DFT results

When the Ca-Ni-Sn compound CaNi<sub>4</sub>Sn<sub>2</sub> (I4/mcm, tetragonal) (after r2SCAN structural relaxation) is calculated with HSE06 + Boltzmann transport with a constant mean free path (remark: the same calculation in r2SCAN missed its lab check; so anisotropic that a polycrystal's value can lie far from the mean), the effective carrier density derived from the magnitude of the averaged Hall coefficient at 295 K is 2.41 ×10²² cm⁻³ and the Hall mobility per nanometre of carrier mean free path (T = 295 K) is 1.65 cm² V⁻¹ s⁻¹.
We ran r2SCAN + spin-orbit coupling + Boltzmann transport with a constant mean free path on the Ti-Pt compound TiPt<sub>8</sub> (I4/mmm, tetragonal) (after r2SCAN structural relaxation) (remark: the same calculation in r2SCAN missed its lab check; the mean Hall coefficient's sign depends on the scattering that is assumed) and found that its effective carrier density derived from the magnitude of the averaged Hall coefficient at 295 K is 46.5 ×10²² cm⁻³ and its Hall mobility per nanometre of carrier mean free path (T = 295 K) is 0.150 cm² V⁻¹ s⁻¹.
When A15 Nb<sub>3</sub>Sb (after r2SCAN structural relaxation) is calculated with LAK + Boltzmann transport with a constant mean free path (remark: the same calculation in r2SCAN missed its lab check; the mean Hall coefficient's sign depends on the scattering that is assumed), the effective carrier density derived from the magnitude of the averaged Hall coefficient at 295 K is 0.812 ×10²² cm⁻³ and the Hall mobility per nanometre of carrier mean free path (T = 295 K) is 2.41 cm² V⁻¹ s⁻¹.
When Sc<sub>4</sub>Rh<sub>7</sub>Ge<sub>6</sub> (scandium rhodium germanide) (Im-3m, cubic) (after r2SCAN structural relaxation) is calculated with r2SCAN + spin-orbit coupling + Boltzmann transport with a constant mean free path (remark: the same calculation in r2SCAN missed its lab check), the effective carrier density derived from the magnitude of the averaged Hall coefficient at 295 K is 1.53 ×10²² cm⁻³ and the Hall mobility per nanometre of carrier mean free path (T = 295 K) is 1.90 cm² V⁻¹ s⁻¹.
When Ir<sub>2</sub>LaB<sub>2</sub>C (I4/mmm, tetragonal) (after r2SCAN structural relaxation) is calculated with HSE06 + Boltzmann transport with a constant mean free path (remark: the same calculation in r2SCAN missed its lab check), the effective carrier density derived from the magnitude of the averaged Hall coefficient at 295 K is 1.92 ×10²² cm⁻³ and the Hall mobility per nanometre of carrier mean free path (T = 295 K) is 2.47 cm² V⁻¹ s⁻¹.
We ran r2SCAN + spin-orbit coupling + Boltzmann transport with a constant mean free path on PdTeI (P4<sub>2</sub>/mmc, tetragonal) (after r2SCAN structural relaxation) (remark: the same calculation in r2SCAN missed its lab check; without dispersion, so weakly bound layers or chains may lie too far apart; so anisotropic that a polycrystal's value can lie far from the mean; numerically unsure, as it hardly conducts in one direction) and found that its effective carrier density derived from the magnitude of the averaged Hall coefficient at 295 K is 0.0905 ×10²² cm⁻³.
When Nb<sub>5</sub>B<sub>6</sub> (niobium boride) (Cmmm, orthorhombic) (r²SCAN meta-GGA geometry, axes labelled b, c, a from longest to shortest) is calculated with r2SCAN + Boltzmann transport with a constant mean free path (remark: this method missed its lab check), the effective carrier density derived from the magnitude of the averaged Hall coefficient at 295 K is 2.17 ×10²² cm⁻³ and the Hall mobility per nanometre of carrier mean free path (T = 295 K) is 2.28 cm² V⁻¹ s⁻¹.
When NiAs-type nickel bismuthide (after r2SCAN structural relaxation) is calculated with r2SCAN + spin-orbit coupling + Boltzmann transport with a constant mean free path (remark: the same calculation in r2SCAN missed its lab check), the effective carrier density derived from the magnitude of the averaged Hall coefficient at 295 K is 7.26 ×10²² cm⁻³ and the Hall mobility per nanometre of carrier mean free path (T = 295 K) is 0.855 cm² V⁻¹ s⁻¹.
When Zr<sub>3</sub>O (zirconium oxide) (R-3c, rhombohedral) (after r2SCAN structural relaxation) is calculated with r2SCAN + Boltzmann transport with a constant mean free path (remark: this method missed its lab check; the bands' parts of the mean Hall coefficient nearly cancel, so unequal scattering could change even its sign; so anisotropic that a polycrystal's value can lie far from the mean), the effective carrier density derived from the magnitude of the averaged Hall coefficient at 295 K is 1.33 ×10²² cm⁻³ and the Hall mobility per nanometre of carrier mean free path (T = 295 K) is 1.38 cm² V⁻¹ s⁻¹.
When NbRhP (Pnma) (r2SCAN structure, axes b < a < c) is calculated with PBEsol + Boltzmann transport with a constant mean free path (remark: the same calculation in r2SCAN missed its lab check), the effective carrier density derived from the magnitude of the averaged Hall coefficient at 295 K is 2.39 ×10²² cm⁻³ and the Hall mobility per nanometre of carrier mean free path (T = 295 K) is 1.62 cm² V⁻¹ s⁻¹.
We ran r2SCAN + Boltzmann transport with a constant mean free path on δ-Al<sub>3</sub>Ni<sub>2</sub> (after r2SCAN structural relaxation) (remark: this method missed its lab check) and found that its effective carrier density derived from the magnitude of the averaged Hall coefficient at 295 K is 2.24 ×10²² cm⁻³ and its Hall mobility per nanometre of carrier mean free path (T = 295 K) is 1.95 cm² V⁻¹ s⁻¹.
We ran HSE06 + Boltzmann transport with a constant mean free path on NbRuB (Pmma) (r2SCAN structure, axes b < c < a) (remark: the same calculation in r2SCAN missed its lab check; so anisotropic that a polycrystal's value can lie far from the mean) and found that its effective carrier density derived from the magnitude of the averaged Hall coefficient at 295 K is 1.02 ×10²² cm⁻³ and its Hall mobility per nanometre of carrier mean free path (T = 295 K) is 3.86 cm² V⁻¹ s⁻¹.
We ran r2SCAN + spin-orbit coupling + Boltzmann transport with a constant mean free path on the Hf-Ni-Ga compound HfNiGa (P-62m, hexagonal) (after r2SCAN structural relaxation) (remark: the same calculation in r2SCAN missed its lab check; may not be converged; so anisotropic that a polycrystal's value can lie far from the mean; numerically unsure, as it hardly conducts in one direction) and found that its effective carrier density derived from the magnitude of the averaged Hall coefficient at 295 K is 0.111 ×10²² cm⁻³.
We ran LAK + Boltzmann transport with a constant mean free path on Ni5Ga3Sn2 (Cmcm) (r2SCAN structure, axes a < c < b) (remark: the same calculation in r2SCAN missed its lab check; so anisotropic that a polycrystal's value can lie far from the mean) and found that its effective carrier density derived from the magnitude of the averaged Hall coefficient at 295 K is 4.26 ×10²² cm⁻³ and its Hall mobility per nanometre of carrier mean free path (T = 295 K) is 1.10 cm² V⁻¹ s⁻¹.
We ran LAK + Boltzmann transport with a constant mean free path on the Ca-Pd-In compound CaPdIn (Pnma, orthorhombic) (geometry optimized at the r²SCAN level, axis convention b < a < c) (remark: the same calculation in r2SCAN missed its lab check; so anisotropic that a polycrystal's value can lie far from the mean) and found that its effective carrier density derived from the magnitude of the averaged Hall coefficient at 295 K is 3.07 ×10²² cm⁻³ and its Hall mobility per nanometre of carrier mean free path (T = 295 K) is 1.19 cm² V⁻¹ s⁻¹.
When Hf<sub>3</sub>Ir<sub>5</sub>B<sub>2</sub> (hafnium iridium boride) (P4/mbm, tetragonal) (after r2SCAN structural relaxation) is calculated with r2SCAN + spin-orbit coupling + Boltzmann transport with a constant mean free path (remark: the same calculation in r2SCAN missed its lab check; so anisotropic that a polycrystal's value can lie far from the mean; numerically unsure, as it hardly conducts in one direction), the effective carrier density derived from the magnitude of the averaged Hall coefficient at 295 K is 0.102 ×10²² cm⁻³.